Calculated properties

Calculations on the reaction N-SiH(NMe2)2* + NH2 → N-Si(NMe2)2* + NH3 (hydrogen abstraction by a radical; following N-H* + SiH(NMe2)3 → N-SiH(NMe2)2* + HNMe2; the grafted Si is bonded to one NH of the surface) on β-Si3N4(0001) with 6.0 NH2 and 6.0 NH per nm² (1.50 nm² cell) with r2SCAN+rVV10 (remark: not checked against measurements) yield an E(separated products) − E(separated reactants) of -0.72 eV, a reaction energy from separated reactants to separated products at the most favorable site found of -0.77 eV, a reaction energy from isolated reactants to adsorbed products (before desorption) of -1.01 eV and a ΔE_des (gaseous product) of 0.29 eV. Calculations on a Ca substitutional in Si (q = +1, S = 1/2, Ca relaxed off-site, no electron-phonon scattering) with r2SCAN + T-matrix and Boltzmann transport (remark: this method missed its lab check on dopants that give free carriers; leaves out scattering by the defect's spin or reorientation; rough, as its spin state depends on the k-points; rough, as an atom is too loosely held to be harmonic; its structure depends on the supercell's size) yield a defect concentration n_d that lowers κ_L by 10% at 300 K of 1.5e+18 per cm³ and a defect concentration n_d that lowers κ_L by 50% at 300 K of 2.6e+19 per cm³. Calculations on Si substituting for In at the I2 intrinsic stacking fault on (0001) in InN [P6_3mc, hexagonal] (in the q = +1 charge state) with PBEsol on r2SCAN geometries (remark: not checked against measurements) yield a dopant segregation energy at the site closest to the fault plane, taken from the side of the polar fault with the lower dopant energy, negative values meaning segregation is favored of 0.117 eV and a dopant segregation energy at the most favorable site near the fault, taken from the side of the polar fault with the lower dopant energy, negative values meaning segregation is favored of 0.005 eV. Calculations on the reaction Ge-S + HF → Ge-F + H-S of one molecule with one Ge-S bond in a-GeS2 (in the pre-reactive complex for attack at Ge in 4-fold S coordination, at a typical 2.26 Å bond to a leaving S that links 2 Ge at an angle of 82°) with r2SCAN+rVV10 (remark: a learned potential made the glass) yield a distance of the departing sulfur atom from the attacked germanium atom of 2.26 Å, an internuclear distance r between the attacked germanium and the fluorine of the attacking molecule of 3.08 Å, a distance between the F of the molecule and the transferred H of 0.95 Å and a distance of the transferred hydrogen atom from the leaving sulfur atom of 3.11 Å. Calculations on one adsorbed tantalum atom at a step with a triangular microfacet (B type) on the (111) surface of copper with RPBE (remark: the same calculation in r2SCAN+rVV10 missed its lab check on metal adatoms; the adatom is metastable, as it's lower once it enters or rearranges the surface; functionals disagree on its spin) yield an adatom binding energy at the foot of the step, relative to the free atom (negative if bound) of -4.614 eV. Calculations on pseudomorphic Ag on Re(0001) with RPBE (remark: the same calculation in r2SCAN+rVV10 missed its lab check on wetting) yield a wetting energy per atom for monolayer 1 (relative to unstrained bulk metal, negative if wetting is favorable) of -0.21 eV, a ΔE per atom for adding monolayer 2 from unstrained bulk metal of 0.05 eV, a ΔE per atom for adding monolayer 3 from unstrained bulk metal of 0.06 eV, a formation energy of the first monolayer per unit area, from the bulk metal and the bare substrate of -0.49 J m-2, an average energy per atom to desorb the whole first monolayer as free atoms of 2.22 eV and an energy per film atom to move the first monolayer from on top of the substrate to just below its top layer of 1.67 eV. With LC-ωPBE-D3(BJ)/SMD//B3LYP-D4, we obtain for the reaction in which peracetic acid oxidizes the Si–Ge bond of the SiGe model cluster Si(OH)3–GeH3 in water (3 additional explicit water molecules, 1 M etchant, stepwise oxidation) (remark: this method missed its lab check) a reactant-complex free energy at 25 °C, referenced to the free reactants of 21.6 kJ/mol, a Gibbs free energy difference ΔG at 25 °C of transition state 1 (Si-O formation accompanied by H transfer) with respect to the sum of the isolated reactants of 89.2 kJ/mol, a G_rel of the 1st intermediate (adduct, T = 25 °C, referenced to separated reactants) of 70.1 kJ/mol, a Gibbs energy ΔG of the 2nd intermediate (addition complex) relative to the infinitely separated reactants at 25 °C of 49.4 kJ/mol, a Gibbs energy of the third transition state relative to the separated reactants (Ge-O forms, Si-Ge breaks, O-O breaks and H transfer, 25 °C) of 91.7 kJ/mol and a G(product complex) − G(separated reactants) at 25 °C of -460.2 kJ/mol. With HISS, we obtain for a silicon divacancy in 4H-SiC [P6_3mc, hexagonal] (kk configuration on Si sites, total magnetic moment 2 μ_B for q = 0 and 3 μ_B for q = -1) (remark: the same atoms are lower as another defect; the spin is unsure; may be a broken-symmetry spin state; from an extrapolated curve; such barriers missed their lab check, and real ones can be far lower) a classical hole trapping barrier from configuration-coordinate potential energy curves, defect charge -1 before capture of 1.90 eV. With RPBE on rescaled rev-vdW-DF2 geometries, we obtain for Pt substituting for one Si atom in the outermost atomic layer of Si-terminated IrSi(011) (axes chosen so that b < a < c) (remark: the same calculation in rev-vdW-DF2 missed its lab check on pure metals) a substitution energy of Pt for Si relative to bulk Pt and bulk Si of 1.84 eV. Calculations on the reaction SiCl3N(CH3)2* → N(CH3)2* + SiCl3* on Si-terminated C54-TiSi2(111) with r2SCAN+rVV10//rev-vdW-DF2 (remark: not checked against measurements) yield a reaction energy E_rxn, non-interacting separate adsorbates of -0.44 eV. With optB88-vdW on rev-vdW-DF2 geometries, we obtain for an ordered monolayer of the phosphonic acid C10H6F17O3P (R-PO(OH)2 → RPO3H* + H*, R = 1H,1H,2H,2H-perfluorodecyl, H* on a surface anion) on bare (-111)-oriented monoclinic ZrO2 surface (2.25 molecules per square nanometre, with 1 in the computational cell) (remark: not checked against measurements; protons moved, so the layer isn't quite the equation's product) a per-molecule reaction energy ΔE_r (from the uncoated surface and gaseous reactant, ΔE_r < 0 favorable) of -4.58 eV. Calculations on the rutile phase of TiO2 ((110) film at +2% biaxial strain, space group Ima2, the ideal rutile cell's axes a ≤ b, single domain at 0 K and fixed strain) with r2SCAN+rVV10 with PBEsol's Born charges and ε∞ (remark: this method missed its lab check; functionals disagree on how polar it is; the cell is polar, so this may be a frozen ferroelectric's response; undoped rutile TiO2 comes out much too soft) yield a large-signal ε_r (E ⊥ film plane, ±1 MV/cm) of 129, an induced out-of-plane polarisation at a field of 1 MV/cm of 11.31 μC cm⁻² and an energy-storage density W at 1 MV/cm normal to the film of 5.46 J/cm³. With r2SCAN on HSE06 geometries, we obtain for N on O's site next to interstitial H in α-quartz SiO2 [P3221] (charge +1, spin 1/2, about C1 symmetry, nucleus: O with 2 Si at 1.61 to 1.62 Å, 3.26 Å from the atom with the most spin) (remark: in a test radical the isotropic part was over 25% off the all-electron value) an isotropic hyperfine interaction with the oxygen-17 nucleus of -3.05 MHz and a uniaxial hyperfine constant b of the oxygen-17 nucleus (A∥ = a + 2b) of -1.51 MHz. With RPBE on r2SCAN+rVV10 geometries, we obtain for a shorted capacitor of wurtzite Al0.67Sc0.33N (0001) between Co-ended CoAl(001) electrodes (8 cation planes thick, ordered alloy with zigzag chains of the rarer cation, CsCl-type CoAl strained to fit the film, abrupt single-domain model) (remark: not checked against measurements; sensitive to spin) an electric field across the film thickness (negative when opposing the polarisation) of -6.3 MV/cm. With transition-state theory on rev-vdW-DF2//r2SCAN+rVV10, we obtain for the reaction Si(nPr)(OMe)3 → Si(nPr)(OMe)2* + OMe* (Si(nPr)(OMe)3 = trimethoxy(propyl)silane) on bare Ru(0001) (1.01 nm² cell, gas at 10 Pa) (remark: this method missed its lab check on sticking probabilities) a log10 of the forward rate constant from the adsorbed state (s⁻¹) at 250 °C of 10.8. With PBE0-D3(BJ)//ωB97X-D3(BJ), we obtain for the gas-phase dissociative ionization e⁻ + Ti(SiH3)(OMe)3 → Ti(SiH3)(OMe)2⁺ (rearranged) + OCH3 + 2 e⁻ (remark: not checked against measurements; a ground state's spin is unsure) a thermochemical threshold E_th(0 K) of 10.95 eV. Calculations on an O atom (bonded to 1 In, 1 Ga and 1 Zn; 3.91 Å from the defect) at interstitial H (charge -1; as a hydroxyl; nearest metals Zn at 2.2 Å, Ga at 2.4 Å, Ga at 2.6 Å, In at 2.7 Å and Ga at 3.1 Å) in amorphous InGaZnO4 with HSE06 on r2SCAN geometries (remark: such values missed their lab check; a learned potential made the glass; the structure isn't a minimum in HSE06; metals trap two of the electrons, and in HSE06 such forms are almost never as stable as charge +1; includes a lasting rearrangement of the glass) yield a C_Q (e²qQ/h) of ¹⁷O of 4.42 MHz. With PBE0-D3(BJ)//ωB97X-D3(BJ), we obtain for the gas-phase dissociative electron attachment e⁻ + HfO(OH) → HfO⁻ + OH (remark: not checked against measurements) a thermochemical threshold E_th(0 K) of 4.09 eV. Calculations on the gas-phase reaction WF6 + Si(OCH3)(OSiH3)3 → W(CH3O)F5 + SiF(OSiH3)3 (second reactant: a molecular model of a methoxy group; surface modeled: silica) with ωB97X-D3(BJ) yield a ΔS_r(T = 298 K, P = 1 bar) of 13.4 J/(mol K) and a ΔZPE of reaction of 0.6 kJ/mol. With r2SCAN+rVV10, we obtain for polar orthorhombic ZrO2 (No. 29) with Al on 12.5% of cation sites, filling adjacent cation planes perpendicular to the b axis one after another, and compensating vacancies on 3.12% of O sites (fully relaxed Zr28Al4O62 supercell) (remark: the polar phase is strongly distorted) a Bader charge of Al (average) of 2.58 e, a Bader charge of Zr (average) of 2.69 e and a Bader charge of O (average) of -1.38 e. Calculations on one added water molecule (whole or as two hydroxyls) in amorphous In-Zn oxide (In:Zn = 1:1) (Fermi level at the conduction band minimum, against water vapour) with HSE06 (remark: a learned potential made the glass; not checked against measurements, and a related check on crystals missed; without dispersion) yield a standard deviation over sites beside voids of the formation energy (charge 0, as two hydroxyls) of 0.33 eV and a standard deviation over sites beside voids of the formation energy (charge 0, as a whole molecule) of 0.33 eV. With PW6B95-D3(BJ)//ωB97X-D3(BJ), we obtain for the gas-phase abstraction Pt(CH3)3Cp + OH → Pt(CH2)(CH3)2Cp + H2O (remark: the same calculation in ωB97M-V missed its lab check on transition metals' reaction enthalpies) a ΔH of reaction at 298 K of -72.5 kJ/mol. With r2SCAN+rVV10 on rescaled rev-vdW-DF2 geometries, we obtain for atomic N on the W(110) surface (1.8 N atoms/nm², most stable site) (remark: the same calculation in rev-vdW-DF2 missed its lab check on pure metals) a N chemisorption energy (gas ref. NH3 − 3/2 H2, exothermic negative) of -1.10 eV. Calculations on an O vacancy near the interface of HfO2/SiO2 on the (001) surface of Si (1.1 Å into the amorphous HfO2 from interface 2, the first interface of SiO2 with HfO2, total charge 0, reaction: the O vacancy + H2 → 2 H on its cations) with RPBE (remark: one path at one site in one model; the H2 is bound to the site; not checked against measurements) yield a final-state energy on the reaction path, measured from the unreacted neutral site and isolated H2 of -1.33 eV. With optB88-vdW//PBE0-D3(BJ), we obtain for the gas-phase reaction Al(CH3)I2 → AlI + CH3I (remark: the same calculation in ωB97M-V missed its lab check on main-group barriers) a ΔH‡_298 (single step) of 330.1 kJ/mol. With transition-state theory on rev-vdW-DF2//r2SCAN+rVV10, we obtain for H2O adsorbed on a full inhibitor layer of butanethiol (bound by BuSH + OH* → C4H9S* + H2O; 3.3 per nm²) on amorphous HfO2 with 6.7×10¹⁴ OH/cm² (surface cell area 1.19 nm², p = 10 Pa) (remark: r2SCAN+rVV10 missed its lab check on layers' densities and losses; one patch of a glass that a learned potential made) a log₁₀ of the equilibrium fractional surface coverage of the undissociated molecule at 250 °C, reactions excluded of -7.3. Calculations on HCHO adsorbed on bare Ir(111) (coverage 0.98 per nm², reacted: split into CHO (on Ir) and H (on Ir), 1 C-H bond opened) with r2SCAN+rVV10 (remark: this method missed its lab check; other products may be lower) yield a reactive chemisorption energy, gas-phase reference (negative = exothermic) of -1.77 eV. With ωB97X-D3(BJ), we obtain for gaseous ZrF4(OH2)⁺ (doublet, in loosely held pieces, cation of: aquatetrafluorozirconium) (remark: DFT may falsely share the charge between the ion's pieces) a zero-point energy of 0.737 eV, a lowest vibrational frequency in the harmonic approximation of 33 cm^-1 and a largest harmonic wavenumber of 3600 cm^-1. With LC-ωPBE-D3(BJ)/SMD//B3LYP-D4, we obtain for the conversion of Si(OH)3(CH2CH3) and H2O to CH3(CH3) and Si(OH)4 in an aqueous medium (1 mol dm⁻³ in pure water, undissociated forms, no explicit solvent) (remark: checked against only a few measurements) a Gibbs free energy of reaction at 25 °C of -101.7 kJ/mol. Calculations on interstitial Si in C [Fd-3m] (neutral, 2 unpaired electrons, 1e20 defects/cm³) with PBEsol (partly with r2SCAN force constants) + T-matrix and Boltzmann transport (remark: the same calculation in r2SCAN missed its lab check; leaves out scattering by the defect's spin or reorientation; from a small supercell, whose images affect the defect strongly) yield a mean defect scattering rate of 4 THz phonons of 0.93 ns⁻¹, a mean defect scattering rate of 6 THz phonons of 6.7 ns⁻¹, a mean defect scattering rate of 8 THz phonons of 78 ns⁻¹, a mean defect scattering rate of 12 THz phonons of 320 ns⁻¹, a mean defect scattering rate of 16 THz phonons of 220 ns⁻¹ and a mean defect scattering rate of 24 THz phonons of 130 ns⁻¹. With HSE06-D3(BJ)//r2SCAN+rVV10, we obtain for the reaction [C4H10O3P]* + Ru(tmm)(CO)3 → [C4H10O3P]Ru(tmm)(CO)2* + CO (Ru(tmm)(CO)3 = tricarbonyl(trimethylenemethane)ruthenium) at a full inhibitor layer of butylphosphonic acid (bound by BuPO3H2 + OH* → PC4H10O3* + H2O; 5.6 per nm²), less one molecule per cell, on Cu2O(100) with 5.6×10¹⁴ cm⁻² bridging OH (copper native oxide model) (surface cell area 1.43 nm²) (remark: not checked against measurements; from a constrained structure, not a true saddle; other bonds change too; the reference layer relaxed to a lower form) an E_TS relative to the separated reactants of 4.23 eV and a reaction barrier from the adsorbed state of 4.84 eV. Calculations on the complexation equilibrium [Hg(H2O)6]²⁺ + C2H4NO2⁻ ⇌ [Hg(C2H5NO2)(OH)(H2O)]⁺ + 4 H2O in water (ligand, in any protonation state: glycinate) with ωB97M-V/SMD//B3LYP-D4 with 12 explicit outer waters (remark: this method missed its lab check; the method's mean absolute error on like measurements is 1.8 log units) yield a log10 of the stability constant at 25 °C of 7.4 and a ΔG° of reaction at 25 °C of -42.1 kJ/mol.